Relaxed structures from a DFT study of an O vacancy near the interface of amorphous ZrO2 on amorphous SiO2

They can include metastable forms and reference structures, such as a clean host or a free molecule. Learned potentials proposed many of the starting structures, and made any amorphous part.

A periodic cell (O149Si35Zr40), relaxed in r2SCAN:
224
Lattice="11 0 0 0 11 0 0 0 24.5741" pbc="T T T"
O 7.084 3.743 0.079
Zr 8.053 7.395 0.115
Si 8.021 2.409 0.197
Zr 3.257 10.69 0.29
O 1.194 3.316 0.59
O 0.824 8.708 0.554
O 7.036 1.297 0.918
Zr 4.348 7.54 0.93
O 9.321 2.83 1.103
O 1.571 0.349 1.231
Zr 10.639 4.649 1.175
O 6.244 8.036 1.219
Zr 10.771 10.371 1.305
O 9.05 8.782 1.382
O 8.695 5.943 1.546
Zr 7.26 10.135 1.474
O 3.956 0.922 1.811
O 3.388 9.284 1.927
O 9.034 0.191 2.005
Zr 2.222 2.18 2.103
O 0.634 5.947 2.327
O 4.169 3.388 2.522
O 3.431 6.709 2.525
Zr 5.664 1.987 2.717
O 5.823 10.819 2.939
O 0.212 1.577 3.006
O 7.38 3.048 3.002
O 0.189 9.172 3.002
Zr 9.266 1.945 3.157
Zr 7.861 5.037 3.212
O 9.813 4.182 3.258
Zr 1.647 7.701 3.264
O 7.521 9.132 3.29
Zr 9.326 8.278 3.414
O 1.64 3.612 3.471
Zr 3.733 10.496 3.557
Zr 3.924 5.055 3.732
O 5.927 5.491 3.686
O 2.581 1.062 3.971
O 8.184 0.619 4.402
Zr 0.358 5.065 4.406
O 8.33 6.665 4.395
O 10.912 7.175 4.484
O 2.734 8.827 4.548
O 5.356 1.718 4.66
O 2.18 6.045 4.683
Zr 6.712 10.093 4.893
Zr 1.135 2.044 5.052
O 9.989 2.376 5.252
O 9.204 9.12 5.33
O 4.712 10.205 5.278
O 3.846 3.872 5.404
O 7.607 4.414 5.524
O 6.158 8.168 5.515
O 0.282 0.188 5.664
O 4.463 6.288 5.676
Zr 6.521 6.198 5.79
O 1.234 3.92 5.908
Zr 9.21 0.382 6.134
O 10.155 5.358 6.125
Zr 4.142 8.388 6.233
Zr 9.805 7.372 6.316
Zr 4.457 2.177 6.412
O 2.409 1.613 6.704
Zr 9.054 3.656 6.668
Zr 2.756 5.176 6.697
O 7.303 10.66 6.764
O 8.036 6.8 7.165
O 0.481 8.088 7.213
Zr 0.907 10.137 7.212
O 8.393 1.844 7.26
O 2.831 9.708 7.421
O 4.882 0.547 7.641
O 3.18 7.03 7.593
O 5.924 2.87 7.681
O 9.872 10.331 7.812
O 3.42 3.673 8.032
O 5.111 8.742 7.999
O 0.031 3.029 8.148
O 1.249 5.519 8.132
O 5.825 5.75 8.183
Zr 6.777 0.967 8.334
Zr 1.844 2.245 8.644
O 8.8 4.229 8.619
O 0.992 0.396 8.782
Zr 1.652 7.422 8.916
Zr 7.794 6.042 9.079
Zr 4.003 10.355 9.089
Zr 5.11 3.987 9.362
Zr 10.835 4.63 9.373
O 9.803 6.514 9.369
Zr 4.886 7.359 9.442
O 3.382 1.307 9.661
O 6.064 10.446 9.738
O 8.439 1.094 9.756
O 3.174 8.509 9.782
O 0.415 8.923 9.765
Zr 10.142 10.754 9.817
O 6.925 7.603 9.938
O 3.77 5.774 10.048
O 5.99 2.202 10.174
O 6.868 4.632 10.327
O 1.401 3.534 10.434
O 1.067 6.255 10.634
Zr 7.991 2.902 10.695
O 9.055 9.261 10.792
O 9.844 3.739 11.046
Zr 10.409 7.65 11.075
Zr 7.043 9.359 11.148
O 10.884 0.927 11.189
O 4.017 3.644 11.181
O 3.87 10.571 11.449
O 5.098 8.305 11.451
Zr 4.213 1.663 11.58
Zr 2.601 5.064 11.616
Zr 0.242 2.613 12.07
O 8.952 6.611 12.077
O 7.369 10.88 12.337
Si 4.175 9.283 12.374
O 2.375 1.892 12.525
O 7.933 2.41 12.584
O 0.378 7.846 12.762
O 5.492 1.586 13.072
Si 7.055 1.19 13.217
O 1.021 4.344 13.174
O 3.491 5.907 13.19
O 7.257 8.188 13.165
O 2.934 8.668 13.209
Si 8.388 7.037 13.507
O 5.22 9.731 13.573
O 0.31 1.856 13.94
Si 1.853 1.418 14.015
O 2.02 10.85 14.183
Si 0.065 7.603 14.318
Si 6.166 8.663 14.326
O 7.706 5.85 14.361
O 9.649 4.156 14.462
O 9.458 7.79 14.476
Si 0.244 4.573 14.62
Si 4.323 6.04 14.562
O 5.358 7.308 14.614
Si 2.323 9.338 14.567
O 7.476 0.913 14.752
O 5.067 4.608 14.787
O 0.432 6.149 14.879
O 2.782 2.172 15.081
O 0.969 8.665 15.122
Si 8.402 4.751 15.337
O 7.05 9.38 15.477
O 3.406 9.283 15.767
O 7.221 3.79 15.93
O 3.468 6.284 15.939
Si 7.669 10.845 15.928
O 0.708 3.875 16
Si 5.603 3.901 16.15
O 4.942 2.446 16.454
O 9.211 10.896 16.452
Si 3.391 1.996 16.566
O 9.118 5.443 16.608
O 0.306 1.439 17.038
O 3.09 0.505 17.084
O 6.822 0.273 17.227
Si 3.362 9.935 17.246
Si 0.899 2.95 17.304
O 5.079 4.822 17.4
Si 4.204 6.201 17.39
Si 10.012 0.659 17.647
O 2.502 2.921 17.56
O 5.308 7.36 17.648
O 4.76 9.851 17.973
Si 8.924 5.718 18.178
O 2.363 9.074 18.18
O 9.155 1.81 18.439
O 7.605 6.551 18.42
Si 6.18 10.388 18.395
O 3.095 6.473 18.542
O 0.166 3.48 18.655
O 10.185 6.564 18.706
Si 6.433 7.533 18.8
O 7.019 9.047 18.759
O 10.39 10.58 18.797
O 8.719 4.34 18.986
Si 2.595 7.866 19.247
Si 9.703 3.104 19.265
O 6.024 0.317 19.684
O 1.211 7.577 19.96
Si 10.663 7.232 20.087
O 5.895 7.124 20.277
Si 9.922 10.219 20.31
O 3.628 8.352 20.413
O 9.882 8.61 20.44
O 8.454 10.793 20.655
Si 7.048 0.542 20.891
O 9.716 2.862 20.882
O 7.24 2.127 21.028
O 10.442 6.167 21.297
Si 4.716 7.544 21.308
O 10.97 10.91 21.342
Si 8.41 2.873 21.85
O 3.954 6.263 21.946
O 7.88 4.353 22.214
O 6.327 10.991 22.215
O 5.394 8.512 22.443
Si 0.476 0.31 22.819
O 5.265 4.209 22.843
Si 10.642 6.59 22.85
O 1.049 7.458 22.818
O 1.107 1.808 22.878
O 2.664 4.042 23.04
Si 3.918 5.09 23.091
O 1.745 10.221 23.144
Si 6.106 9.759 23.201
O 8.582 2.076 23.269
Si 6.737 4.649 23.334
O 9.443 7.535 23.319
O 6.792 6.191 23.728
Si 1.606 8.628 23.741
Si 2.144 2.684 23.855
O 10.702 5.368 23.916
O 7.48 9.386 23.983
O 10.43 10.985 23.983
O 3.194 8.549 24.08
O 4 5.85 24.518
O 5.225 10.313 24.463

A periodic cell (O149Si35Zr40, charge -1, net moment 1 μB), relaxed in r2SCAN:
224
Lattice="11 0 0 0 11 0 0 0 24.5741" pbc="T T T"
O 7.071 3.699 0.056
Zr 8.051 7.365 0.12
Si 8.021 2.376 0.188
Zr 3.251 10.67 0.311
O 0.818 8.679 0.511
O 1.197 3.301 0.58
O 7.05 1.256 0.91
Zr 4.338 7.518 0.95
O 9.322 2.793 1.085
O 1.548 0.335 1.238
Zr 10.614 4.636 1.157
O 6.239 8.014 1.221
Zr 10.774 10.312 1.263
O 9.041 8.741 1.393
O 8.681 5.849 1.46
Zr 7.272 10.113 1.491
O 3.949 0.905 1.808
O 3.416 9.274 1.912
O 9.073 0.165 2.011
Zr 2.243 2.191 2.103
O 0.578 5.967 2.28
O 4.207 3.359 2.497
O 3.412 6.68 2.533
Zr 5.676 1.959 2.721
O 5.812 10.806 2.936
O 0.25 1.689 3.025
O 7.39 3.022 2.975
O 0.203 9.178 2.997
Zr 9.279 1.945 3.156
O 9.808 4.157 3.249
Zr 7.873 5.013 3.18
Zr 1.631 7.647 3.306
O 7.525 9.149 3.306
O 1.774 3.703 3.446
Zr 9.352 8.332 3.467
O 5.923 5.467 3.644
Zr 3.703 10.48 3.575
Zr 3.906 5.009 3.726
O 2.591 1.079 3.974
O 8.317 6.669 4.344
O 8.19 0.619 4.396
Zr 0.401 5.094 4.352
O 10.896 7.197 4.516
O 2.752 8.842 4.563
O 5.395 1.716 4.676
O 2.234 6.057 4.752
Zr 6.7 10.13 4.896
Zr 1.121 2.088 5.035
O 9.958 2.349 5.266
O 4.703 10.232 5.293
O 3.882 3.878 5.42
O 9.198 9.133 5.383
O 7.601 4.407 5.491
O 6.168 8.205 5.501
O 0.288 0.206 5.658
Zr 6.548 6.226 5.701
O 4.516 6.302 5.694
O 1.27 3.904 5.924
Zr 9.213 0.393 6.142
O 10.159 5.342 6.118
Zr 4.156 8.39 6.229
Zr 9.829 7.353 6.335
Zr 4.466 2.177 6.414
Zr 9.044 3.67 6.638
O 2.426 1.603 6.71
Zr 2.751 5.192 6.687
O 7.299 10.679 6.773
O 8.025 6.768 7.146
O 0.49 8.112 7.232
Zr 0.927 10.164 7.2
O 8.398 1.853 7.279
O 2.843 9.712 7.428
O 3.187 7.042 7.6
O 4.891 0.555 7.656
O 5.931 2.875 7.697
O 9.895 10.358 7.824
O 3.43 3.677 8.05
O 5.119 8.748 8.008
O 1.246 5.533 8.143
O 0.043 3.021 8.174
Zr 6.789 0.977 8.341
O 5.802 5.747 8.253
Zr 1.864 2.254 8.62
O 8.809 4.235 8.609
O 1.024 0.39 8.797
Zr 1.661 7.435 8.92
Zr 7.783 6.03 9.068
Zr 4.002 10.364 9.088
Zr 5.109 3.994 9.367
Zr 10.836 4.635 9.366
O 9.793 6.523 9.369
Zr 4.892 7.366 9.445
O 3.39 1.318 9.674
O 6.069 10.448 9.747
O 8.444 1.087 9.774
O 3.179 8.522 9.795
O 0.418 8.926 9.796
Zr 10.166 10.752 9.822
O 6.935 7.603 9.946
O 3.75 5.796 10.066
O 5.993 2.202 10.194
O 6.888 4.621 10.342
O 1.409 3.55 10.449
O 1.058 6.263 10.641
Zr 8 2.897 10.703
O 9.06 9.267 10.8
O 9.849 3.744 11.052
Zr 10.404 7.644 11.073
Zr 7.05 9.363 11.137
O 10.89 0.928 11.206
O 4.025 3.658 11.198
O 5.106 8.312 11.466
O 3.879 10.582 11.463
Zr 4.227 1.675 11.576
Zr 2.598 5.075 11.611
Zr 0.256 2.623 12.059
O 8.95 6.606 12.09
Si 4.178 9.29 12.379
O 7.358 10.867 12.363
O 2.384 1.894 12.529
O 7.937 2.401 12.596
O 0.371 7.837 12.771
O 5.492 1.59 13.09
Si 7.051 1.187 13.226
O 1.02 4.351 13.185
O 3.489 5.914 13.202
O 7.252 8.185 13.175
O 2.925 8.676 13.201
Si 8.383 7.035 13.513
O 5.206 9.729 13.599
O 0.315 1.873 13.943
Si 1.852 1.422 14.012
O 2 10.852 14.193
Si 0.056 7.597 14.323
Si 6.163 8.662 14.332
O 7.702 5.844 14.367
O 9.648 4.147 14.472
O 9.45 7.787 14.489
Si 0.243 4.569 14.625
Si 4.323 6.038 14.568
O 5.361 7.305 14.636
Si 2.31 9.338 14.559
O 7.469 0.918 14.768
O 5.067 4.605 14.794
O 0.419 6.146 14.896
O 2.787 2.163 15.086
O 0.963 8.66 15.125
Si 8.4 4.745 15.338
O 7.051 9.379 15.486
O 3.394 9.28 15.759
O 7.222 3.784 15.937
O 3.468 6.273 15.949
Si 7.681 10.841 15.93
O 0.713 3.877 16.009
Si 5.605 3.892 16.152
O 9.232 10.893 16.431
O 4.95 2.433 16.456
Si 3.397 1.986 16.567
O 9.115 5.44 16.608
O 0.324 1.433 17.033
O 3.096 0.499 17.095
Si 3.371 9.927 17.237
O 6.866 0.259 17.254
Si 0.911 2.946 17.304
O 5.078 4.805 17.408
Si 4.203 6.185 17.398
Si 10.027 0.651 17.632
O 2.514 2.917 17.561
O 5.306 7.342 17.662
O 4.785 9.841 17.932
Si 8.929 5.71 18.178
O 2.384 9.065 18.182
O 9.172 1.803 18.427
O 7.604 6.528 18.431
Si 6.194 10.368 18.399
O 3.093 6.455 18.547
O 0.183 3.468 18.661
O 10.187 6.566 18.694
Si 6.432 7.508 18.814
O 7.017 9.021 18.777
O 10.403 10.566 18.776
O 8.736 4.328 18.983
Si 2.603 7.854 19.248
Si 9.717 3.091 19.264
O 6.016 0.288 19.69
O 1.211 7.577 19.949
Si 10.664 7.228 20.08
O 5.893 7.088 20.285
Si 9.936 10.214 20.293
O 3.639 8.337 20.41
O 9.884 8.607 20.428
O 8.467 10.793 20.625
Si 7.057 0.529 20.884
O 9.723 2.845 20.878
O 7.246 2.115 21.004
O 10.434 6.16 21.278
Si 4.719 7.528 21.318
O 10.992 10.905 21.313
Si 8.412 2.854 21.843
O 3.947 6.257 21.955
O 7.881 4.334 22.203
O 6.359 10.978 22.215
O 5.407 8.509 22.428
Si 0.493 0.29 22.8
O 5.264 4.196 22.82
Si 10.647 6.567 22.839
O 1.049 7.447 22.779
O 1.119 1.789 22.866
O 2.667 4.025 23.031
Si 3.918 5.073 23.094
O 1.76 10.2 23.122
Si 6.112 9.751 23.204
O 8.579 2.047 23.252
Si 6.735 4.627 23.326
O 9.444 7.503 23.32
O 6.789 6.169 23.712
Si 1.621 8.604 23.712
Si 2.145 2.669 23.858
O 10.732 5.332 23.874
O 10.43 10.956 23.943
O 7.478 9.368 23.991
O 3.2 8.513 24.071
O 5.211 10.312 24.438
O 4.007 5.823 24.524

A periodic cell (O149Si35Zr40, charge +1, net moment 1 μB), relaxed in r2SCAN:
224
Lattice="11 0 0 0 11 0 0 0 24.5741" pbc="T T T"
O 7.049 3.733 0.07
Zr 8.038 7.403 0.136
Si 7.999 2.41 0.195
Zr 3.232 10.448 0.4
O 1.228 3.348 0.515
O 1.015 8.825 0.665
O 7.002 1.298 0.902
Zr 4.398 7.375 0.935
O 1.609 0.505 0.998
O 9.286 2.839 1.122
Zr 10.554 4.675 1.246
O 6.245 8.019 1.236
O 9.072 8.783 1.374
Zr 10.815 10.51 1.382
Zr 7.253 10.138 1.47
O 8.698 5.943 1.589
O 3.917 0.97 1.704
O 8.988 0.202 1.977
O 3.44 9.248 2.005
Zr 2.163 2.177 2.1
O 0.616 5.943 2.34
O 4.092 3.399 2.533
O 3.407 6.67 2.523
Zr 5.613 1.993 2.672
O 0.148 1.392 2.845
O 5.797 10.814 2.918
O 7.336 3.035 3.017
O 0.189 9.21 3.014
Zr 9.222 1.929 3.162
O 9.785 4.163 3.282
Zr 7.846 5.031 3.278
Zr 1.645 7.717 3.272
O 7.521 9.122 3.275
Zr 9.33 8.274 3.391
O 1.465 3.508 3.468
Zr 3.766 10.519 3.623
O 5.922 5.509 3.698
Zr 3.949 5.067 3.772
O 2.505 1.031 3.907
O 8.166 0.608 4.4
Zr 0.348 5.06 4.433
O 8.35 6.671 4.421
O 10.925 7.189 4.477
O 5.221 1.672 4.596
O 2.75 8.827 4.556
O 2.179 6.019 4.679
Zr 6.729 10.049 4.902
Zr 1.135 2.014 5.092
O 10.008 2.343 5.218
O 9.18 9.129 5.316
O 4.732 10.189 5.318
O 3.814 3.841 5.397
O 7.626 4.413 5.531
O 6.154 8.133 5.522
O 0.289 0.158 5.677
O 4.464 6.252 5.703
O 1.229 3.908 5.914
Zr 6.527 6.18 5.876
Zr 9.215 0.348 6.13
O 10.154 5.362 6.129
Zr 9.797 7.382 6.306
Zr 4.14 8.363 6.259
Zr 4.454 2.164 6.424
O 2.409 1.598 6.698
Zr 9.085 3.632 6.687
Zr 2.751 5.153 6.718
O 7.3 10.643 6.761
O 8.403 1.825 7.243
O 8.052 6.821 7.194
O 0.48 8.065 7.207
Zr 0.904 10.11 7.24
O 2.832 9.695 7.439
O 3.17 7.015 7.593
O 4.882 0.54 7.652
O 5.936 2.859 7.662
O 9.86 10.306 7.812
O 3.429 3.643 8.029
O 5.117 8.717 8.008
O 0.028 3.025 8.128
O 1.255 5.497 8.147
O 5.857 5.741 8.158
Zr 6.782 0.956 8.34
O 8.804 4.222 8.61
Zr 1.84 2.23 8.673
O 0.969 0.4 8.783
Zr 1.654 7.406 8.927
Zr 7.816 6.04 9.105
Zr 4.018 10.335 9.108
Zr 5.123 3.971 9.364
Zr 10.836 4.613 9.386
O 9.818 6.492 9.397
Zr 4.895 7.342 9.467
O 3.373 1.278 9.669
O 0.423 8.916 9.748
O 6.074 10.431 9.741
O 8.445 1.092 9.75
O 3.184 8.484 9.791
Zr 10.13 10.748 9.824
O 3.796 5.742 10.035
O 6.932 7.589 9.954
O 5.995 2.188 10.16
O 6.873 4.623 10.328
O 1.399 3.506 10.428
Zr 7.991 2.888 10.712
O 1.088 6.246 10.65
O 9.062 9.246 10.796
O 9.847 3.717 11.046
Zr 10.431 7.65 11.097
O 10.883 0.909 11.196
O 4.022 3.619 11.172
Zr 7.052 9.348 11.17
O 5.107 8.287 11.46
O 3.879 10.548 11.456
Zr 4.21 1.642 11.594
Zr 2.611 5.04 11.625
Zr 0.241 2.589 12.092
O 8.994 6.602 12.105
O 7.395 10.887 12.323
Si 4.192 9.267 12.392
O 2.378 1.876 12.532
O 7.936 2.411 12.599
O 0.399 7.896 12.771
O 5.502 1.57 13.07
Si 7.066 1.18 13.225
O 1.039 4.327 13.166
O 3.514 5.892 13.172
O 7.287 8.182 13.17
O 2.97 8.65 13.247
Si 8.424 7.04 13.532
O 5.259 9.726 13.565
Si 1.869 1.403 14.032
O 0.321 1.83 13.952
O 2.061 10.839 14.199
Si 0.095 7.623 14.328
Si 6.191 8.651 14.332
O 7.74 5.862 14.394
O 9.67 4.153 14.454
O 9.489 7.808 14.493
Si 0.264 4.576 14.614
Si 4.342 6.029 14.55
O 5.375 7.298 14.599
Si 2.366 9.331 14.605
O 7.494 0.893 14.753
O 5.088 4.601 14.777
O 0.458 6.153 14.847
O 2.794 2.174 15.087
O 1.009 8.659 15.153
Si 8.431 4.741 15.35
O 7.074 9.36 15.485
O 3.451 9.287 15.804
O 7.239 3.788 15.935
O 3.473 6.279 15.915
Si 7.67 10.835 15.942
O 0.734 3.885 15.993
Si 5.62 3.904 16.15
O 4.952 2.454 16.461
O 9.198 10.902 16.5
Si 3.402 2 16.575
O 9.172 5.401 16.625
O 0.301 1.46 17.04
O 3.096 0.509 17.091
O 6.772 0.262 17.204
Si 0.91 2.965 17.303
Si 3.366 9.941 17.285
O 5.095 4.84 17.388
Si 4.204 6.209 17.37
O 2.51 2.926 17.566
O 5.29 7.388 17.626
Si 10.021 0.675 17.671
O 4.727 9.875 18.086
Si 8.93 5.724 18.182
O 2.34 9.066 18.183
O 7.589 6.543 18.346
Si 6.182 10.394 18.412
O 9.168 1.825 18.473
O 3.091 6.467 18.52
O 0.177 3.506 18.653
O 10.164 6.601 18.724
O 7.028 9.047 18.744
Si 6.435 7.535 18.763
O 10.435 10.608 18.822
O 8.733 4.364 19.027
Si 2.592 7.852 19.239
Si 9.723 3.127 19.281
O 6.105 0.34 19.691
O 1.233 7.532 19.995
Si 10.672 7.239 20.105
O 5.909 7.11 20.244
Si 9.99 10.243 20.338
O 3.635 8.342 20.393
O 9.939 8.636 20.48
O 8.532 10.828 20.701
Si 7.116 0.571 20.901
O 9.77 2.891 20.905
O 7.294 2.16 21.035
O 10.427 6.166 21.311
Si 4.741 7.557 21.275
O 0.066 10.918 21.361
Si 8.457 2.899 21.866
O 3.988 6.296 21.966
O 6.387 0.028 22.224
O 7.928 4.381 22.244
O 5.419 8.543 22.388
Si 0.607 0.208 22.848
O 5.294 4.196 22.764
O 2.68 4.053 22.928
Si 10.573 6.561 22.87
O 1.019 7.348 22.95
O 1.433 1.626 22.972
Si 3.953 5.07 23.039
O 1.825 10.062 23.123
Si 6.095 9.787 23.172
O 8.616 2.092 23.286
Si 6.741 4.65 23.323
O 9.405 7.549 23.314
Si 1.346 3.227 23.396
O 6.763 6.185 23.764
Si 1.646 8.525 23.796
O 10.588 5.345 23.953
O 7.437 9.391 24.009
O 10.521 10.949 23.994
O 3.24 8.36 24.125
O 5.154 10.335 24.388
O 4.03 5.699 24.531

A periodic cell (O149Si35Zr40, charge +1, net moment 1 μB), relaxed in r2SCAN:
224
Lattice="11 0 0 0 11 0 0 0 24.5741" pbc="T T T"
O 7.022 3.709 0.073
Zr 8.018 7.392 0.126
Si 7.993 2.399 0.19
Zr 3.231 10.478 0.392
O 1.229 3.353 0.564
O 1.003 8.87 0.631
O 7.013 1.279 0.909
Zr 4.37 7.413 0.915
O 1.607 0.539 0.979
O 9.287 2.83 1.106
Zr 10.553 4.673 1.194
O 6.223 8.023 1.233
O 9.058 8.759 1.371
Zr 10.828 10.525 1.389
O 8.695 5.905 1.542
Zr 7.262 10.122 1.476
O 3.931 0.905 1.787
O 8.996 0.184 1.995
O 3.421 9.234 1.985
Zr 2.214 2.164 2.14
O 0.611 5.931 2.318
O 4.114 3.376 2.536
O 3.42 6.663 2.51
Zr 5.64 1.972 2.695
O 0.159 1.379 2.857
O 5.823 10.798 2.938
O 7.352 3.028 3.016
O 0.205 9.2 2.999
Zr 9.237 1.924 3.162
O 9.797 4.151 3.264
Zr 7.861 5.023 3.258
Zr 1.657 7.699 3.269
O 7.528 9.105 3.281
Zr 9.345 8.278 3.391
O 1.496 3.498 3.485
Zr 3.774 10.496 3.618
O 5.936 5.496 3.7
Zr 3.961 5.062 3.767
O 2.514 1.009 3.938
O 8.176 0.605 4.404
Zr 0.351 5.049 4.414
O 8.368 6.66 4.395
O 10.937 7.182 4.47
O 2.765 8.807 4.549
O 5.254 1.675 4.617
O 2.185 6.01 4.662
Zr 6.741 10.041 4.906
Zr 1.141 2.011 5.107
O 10.016 2.343 5.22
O 9.192 9.124 5.318
O 4.742 10.181 5.316
O 3.819 3.838 5.393
O 7.636 4.408 5.526
O 6.164 8.124 5.525
O 0.295 0.155 5.691
O 4.466 6.248 5.692
O 1.23 3.91 5.916
Zr 6.531 6.169 5.862
Zr 9.22 0.348 6.135
O 10.162 5.357 6.116
Zr 9.81 7.372 6.301
Zr 4.148 8.359 6.258
Zr 4.46 2.167 6.43
O 2.414 1.603 6.71
Zr 9.091 3.632 6.685
Zr 2.752 5.151 6.711
O 7.309 10.64 6.767
O 8.407 1.827 7.242
O 8.06 6.81 7.179
O 0.485 8.061 7.207
Zr 0.904 10.106 7.255
O 2.836 9.697 7.434
O 4.889 0.539 7.649
O 3.174 7.013 7.588
O 5.94 2.863 7.666
O 9.861 10.311 7.821
O 3.433 3.651 8.028
O 5.12 8.721 8.008
O 0.029 3.025 8.13
O 1.258 5.497 8.144
O 5.858 5.745 8.154
Zr 6.788 0.957 8.339
O 8.806 4.225 8.609
Zr 1.842 2.235 8.677
O 0.975 0.403 8.794
Zr 1.661 7.404 8.927
Zr 7.817 6.045 9.096
Zr 4.022 10.339 9.104
Zr 5.124 3.977 9.364
Zr 10.837 4.617 9.383
O 9.82 6.498 9.387
Zr 4.9 7.345 9.465
O 3.383 1.287 9.663
O 0.428 8.918 9.742
O 6.079 10.436 9.739
O 8.448 1.099 9.751
O 3.188 8.488 9.787
Zr 10.131 10.757 9.83
O 6.938 7.596 9.947
O 3.793 5.75 10.034
O 5.998 2.195 10.162
O 6.873 4.632 10.324
O 1.399 3.512 10.429
O 1.087 6.247 10.647
Zr 7.99 2.897 10.709
O 9.066 9.254 10.798
O 9.846 3.728 11.046
Zr 10.43 7.654 11.088
O 10.882 0.918 11.203
O 4.022 3.627 11.171
Zr 7.055 9.353 11.168
O 3.88 10.555 11.448
O 5.109 8.293 11.456
Zr 4.208 1.649 11.59
Zr 2.611 5.047 11.626
Zr 0.237 2.602 12.093
O 8.983 6.613 12.09
O 7.391 10.894 12.322
Si 4.19 9.273 12.383
O 2.376 1.886 12.527
O 7.934 2.419 12.596
O 0.396 7.884 12.765
O 5.498 1.578 13.068
Si 7.063 1.189 13.221
O 1.041 4.335 13.169
O 3.513 5.902 13.171
O 7.283 8.193 13.169
O 2.961 8.659 13.23
Si 8.416 7.043 13.52
O 5.252 9.733 13.561
Si 1.866 1.414 14.027
O 0.319 1.843 13.953
O 2.055 10.849 14.188
Si 0.089 7.621 14.323
Si 6.186 8.662 14.33
O 9.669 4.159 14.447
O 7.731 5.859 14.373
Si 4.34 6.039 14.55
O 9.483 7.803 14.486
Si 0.262 4.58 14.617
O 5.373 7.308 14.598
Si 2.355 9.339 14.587
O 7.486 0.907 14.751
O 5.086 4.61 14.776
O 0.458 6.158 14.854
O 2.792 2.185 15.081
O 0.998 8.669 15.138
Si 8.424 4.747 15.337
O 7.065 9.377 15.484
O 3.442 9.292 15.784
O 7.237 3.794 15.929
O 3.474 6.288 15.916
Si 7.665 10.85 15.94
O 0.724 3.888 15.998
Si 5.618 3.912 16.147
O 4.95 2.462 16.457
O 9.195 10.916 16.489
Si 3.4 2.01 16.569
O 9.16 5.421 16.607
O 0.301 1.462 17.045
O 3.095 0.517 17.079
O 6.777 0.283 17.208
Si 0.906 2.969 17.308
Si 3.362 9.949 17.262
O 5.093 4.844 17.389
Si 4.209 6.218 17.369
O 2.509 2.933 17.564
O 5.306 7.388 17.614
Si 10.015 0.681 17.668
O 4.731 9.869 18.046
Si 8.938 5.733 18.167
O 2.337 9.083 18.167
O 7.612 6.569 18.359
Si 6.172 10.405 18.401
O 9.167 1.829 18.476
O 3.099 6.489 18.52
O 0.176 3.507 18.659
O 10.189 6.594 18.699
O 7.026 9.065 18.736
Si 6.443 7.549 18.756
O 10.415 10.599 18.81
O 8.731 4.371 19.006
Si 2.592 7.876 19.229
Si 9.717 3.136 19.281
O 6.058 0.338 19.689
O 1.23 7.568 19.984
Si 10.675 7.241 20.085
O 5.907 7.129 20.235
Si 9.947 10.229 20.317
O 3.635 8.374 20.381
O 9.908 8.621 20.458
O 8.486 10.812 20.668
Si 7.083 0.572 20.888
O 9.742 2.914 20.907
O 7.271 2.159 21.018
O 10.444 6.162 21.285
Si 4.737 7.579 21.259
O 10.999 10.911 21.358
Si 8.424 2.905 21.858
O 3.975 6.311 21.931
O 6.371 0.036 22.224
O 7.875 4.378 22.245
O 5.416 8.548 22.387
Si 0.521 0.247 22.837
O 5.24 4.196 22.788
Si 10.588 6.544 22.847
O 1.182 1.761 22.88
O 2.601 4.118 22.893
O 0.991 7.411 22.918
Si 3.918 5.11 23.022
O 1.794 10.15 23.108
Si 6.093 9.792 23.174
O 8.59 2.091 23.272
Si 6.699 4.638 23.339
O 9.381 7.482 23.307
Si 1.994 2.874 23.747
O 6.712 6.171 23.788
Si 1.625 8.59 23.757
O 10.645 5.305 23.895
O 7.435 9.386 24.002
O 10.474 10.961 24.007
O 3.22 8.419 24.084
O 5.156 10.339 24.393
O 3.96 5.741 24.507
